DFT results

[the study of adsorption in BEEF-vdW (on RPBE's structures)] hexagonal Hf1 Ni2 Sb1 (P63/mmc), (10-12) surface plane: BEEF-vdW ensemble standard deviation of the CH3 adsorption energy = 0.14 eV